Simulation summary

HfTi3Si2Ge2 [Pm, monoclinic], +1% uniaxial deformation along [100]; DFT-PBE; density of states within about 0.2 eV of the Fermi level: 0.298 states/eV per atom; energy relative to the unstrained cell: 1.196 meV/atom; uniaxial stress, positive in tension: 2.312 GPa
LuGaO3 [P6_3/mmc, hexagonal]; DFT-PBE; lattice constant a: 3.458 Å; lattice constant c: 11.72 Å; density: 8.008 g/cm³; mean distance to the nearest neighbour: 2.005 Å; shortest distance from Lu to its first shell of neighbours: 2.232 Å; longest distance from Lu to its first shell of neighbours: 2.232 Å [lab value: LuGaO3 (phase not stated): density 8.8 g/cm³]
ordered GeS0.25Se1.75 [C2, monoclinic], (010)-plane biaxial strain: +1%; DFT-r2SCAN; volume: 28 Å³ per atom
HgTe [P3_221, trigonal], -0.75% uniaxial deformation along [1-100]; DFT-PBEsol; mean transverse strain: 0.246 %
TiCo2Al [P4/mmm, tetragonal], -0.8% uniaxial deformation along [001]; DFT-PBEsol; volume: 12 Å³ per atom
SnCl4 [P2/c, monoclinic], (001)-plane biaxial strain: +1.6%; SevenNet-l3i5+D3(BJ) (machine-learned potential); volume: 28 Å³ per atom
W2MoS6 [P3m1]; GW (G0W0 from PBEsol); calculated band gap: 1.5 eV
RuMo [R-3m, rhombohedral]; DFT-PBEsol; calculated band gap: 0.0 eV [lab value: Mo0.5Ru0.5 (alloy): band gap 0 eV (a metal, no gap)]
MgCdAl4O8 [F-43m, cubic]; PBEsol+D3(BJ); calculated smallest direct gap: 3.394 eV
MgCdZn2Se4 [Pm]; RPBE+D3; volume: 25 Å³ per atom
hcp Ti, (0001)-plane biaxial strain: +0.8%; GFN1-xTB (tight binding) (remark: without LO-TO splitting); highest zone-center phonon frequency: 306 cm⁻¹
Nb3CrN4 [Imm2], -1.5% biaxial strain in the (010) plane, other dimensions held; DFT-PBEsol; mean distance to the nearest neighbour: 2.117 Å; shortest distance from Nb to its first shell of neighbours: 2.122 Å; longest distance from Nb to its first shell of neighbours: 2.230 Å
Sc2Sb2SeTe5 [Cm, monoclinic]; PET-OMAD-S (machine-learned potential); lowest optical phonon at the zone centre (negative if imaginary): 47.90 cm⁻¹
L12 AuAg3 [Pm-3m, cubic], keeping the MgAg3 lattice; DFT-PBE; density of states within about 0.2 eV of the Fermi level: 0.280 states/eV per atom; shear modulus (Hill average): 26.50 GPa; Young's modulus (Hill average): 72.76 GPa; elastic constant C11: 115.7 GPa; elastic constant C12: 85.17 GPa; elastic constant C44: 38.37 GPa
WMoTe4 [P-6m2]; r2SCAN+rVV10; calculated band gap: 0.8 eV
Si2CGe [P-4m2, tetragonal]; revPBE; density of states within about 0.2 eV of the Fermi level: 0.203 states/eV per atom; mean Fermi velocity: 4.718 10⁵ m/s
RhIr3O8 [Cmmm, orthorhombic], (001)-plane biaxial strain: +2%; DFT (LDA); density of states within about 0.4 eV of the Fermi level: 0.488 states/eV per atom; mean in-plane stress, positive in tension: 8.785 GPa
Pb2MoWO8 [I-4], -2% uniaxial strain along [110]; DFT-PBE; calculated band gap: 2.8 eV
HgGaSeTe [P-6m2, hexagonal]; PBE+D3(BJ) (remark: doubtful); density of states within about 0.2 eV of the Fermi level: 0.031 states/eV per atom
VPt2Se4Te2 [P-3m1], at 2 GPa; vdW-DF-cx; net magnetic moment: 0.2 μB per atom
tetrataenite (NiFe); PW91 (remark: doubtful: it includes the strain energy of another functional's geometry); formation energy: -0.1 eV per atom
Bi2S3 [R-3m], -0.75% biaxial strain in the (0001) plane; r2SCAN+D3(BJ); energy relative to the unstrained cell: 1.066 meV/atom; mean in-plane stress, positive in tension: -0.824 GPa
WMoO5 [Amm2, orthorhombic], (001)-plane biaxial strain: +1.2%; SevenNet-0 (machine-learned potential); volume: 14 Å³ per atom
LuAlO3 [C2/m, monoclinic], at 2 GPa; DFT-PBE (remark: doubtful); mean electron effective mass: 0.40 electron masses